Compound, Space group, Case, Functional, Remark, Result
CuCNS, P63mc, -, PBEsol, -, median optical transition energy 4.995 eV
CdSnCl6, R-3, using the CdRhCl6 cell parameters, PBEsol, -, median optical transition energy 7.668 eV
Ba3GeSe4, P4/mmm, -, PBEsol, -, median optical transition energy 3.336 eV
MgSnS2, P4/nmm, on the lattice of MgSnSe2, SOGGA, -, median optical transition energy 2.837 eV
ThTlCuSe3, Cmcm, -, r2SCAN, -, median optical transition energy 4.798 eV
MgMoN2, P63/mmc, -, HSE06+BSE, -, median optical transition energy 4.525 eV
BaAl2HfO6, R-3, -, r2SCAN, -, median optical transition energy 11.23 eV
LiCu3ZrTe4, P-43m, +1.2% [001]/[110] shear strain, PBEsol, -, median optical transition energy 3.676 eV; energy difference ΔE with respect to the unstrained lattice 0.164 meV atom⁻¹; shear stress 0.172 GPa
Xe, Im-3m, pressurized to 1 GPa, LDA, -, median optical transition energy 9.613 eV
NaCuIn2Se4, C2, -, r2SCAN, -, median optical transition energy 4.265 eV; energy relative to the I-42m ordering -4.315 meV atom⁻¹
LiSeAsS, Cm, -1% biaxial strain parallel to (100), HSE06+BSE, -, median optical transition energy 1.652 eV
B4BiAsSb2, Amm2, -0.8% biaxial strain parallel to (001), PBEsol, -, "median optical transition energy 4.572 eV; energy difference ΔE with respect to the unstrained lattice 1.654 meV atom⁻¹; average in-plane normal stress (+ tensile, − compressive) -1.783 GPa"
AgInTe2, Pna21, -, HLE17, -, median optical transition energy 3.908 eV
SnGe2Br6, C2/m, -, Hartree-Fock, -, median optical transition energy 11.50 eV
Ca3Ga2O6, I4/mmm, uniaxial strain ε = -1% along [100], r2SCAN, -, median optical transition energy 9.102 eV; energy difference ΔE with respect to the unstrained lattice 0.161 meV atom⁻¹; axial stress under uniaxial loading (tensile positive) -0.365 GPa
ZnMoN2, P63mc, -, r2SCAN, -, median optical transition energy 4.318 eV
PbGe2Br6, C2/m, -, rSCAN, -, median optical transition energy 5.353 eV
antifluorite Mg2Ge, Fm-3m, +2% uniaxial strain along [001], HSE06+BSE, -, median optical transition energy 2.777 eV
KNiO6I, P312, -, PBEsol, doubtful: two programs disagree under PBEsol, median optical transition energy 3.409 eV
SrZrTeO6, P312, -, HLE17, -, median optical transition energy 9.512 eV
AgAuSiSSe2, P21, -, SOGGA11-X, doubtful: the result may owe much to the strain of another method's geometry, median optical transition energy 8.255 eV
KSc2NbO6, R3, -, TASK, -, median optical transition energy 8.889 eV
MgTe, Fm-3m, uniaxial strain ε = -0.5% along [001], PBEsol, -, median optical transition energy 4.211 eV; energy difference ΔE with respect to the unstrained lattice 0.190 meV atom⁻¹; axial stress under uniaxial loading (tensile positive) -0.462 GPa
Ba2HgMoO6, Fm-3m, -, HSE06, doubtful: two programs disagree under PBEsol, median optical transition energy 8.032 eV
SrTa2O6, P4/mmm, -, TPSS, -, median optical transition energy 6.276 eV
ZrSeTe, I212121, -, r2SCAN, -, median optical transition energy 3.831 eV
SrSbAsO6, P312, +1.5% [1-100]/[0001] shear strain, HSE06+BSE, -, median optical transition energy 9.409 eV
GeZrF6, Cmme, -, HSE06+BSE, -, median optical transition energy 7.434 eV
ordered Mg0.25Hg0.75Se0.5Te0.5, Cmm2, -, mBJ, -, median optical transition energy 3.781 eV
Bi2AlS4I, C2/m, "+2% biaxial strain in the (001) plane, other dimensions held", r2SCAN, -, "median optical transition energy 4.225 eV; energy difference ΔE with respect to the unstrained lattice 6.069 meV atom⁻¹; average in-plane normal stress (+ tensile, − compressive) 1.824 GPa"
K2Ag2TiSe4, C222, -, PBEsol, -, median optical transition energy 4.195 eV
Ga4N3P, Cm, -, LAK, -, median optical transition energy 6.829 eV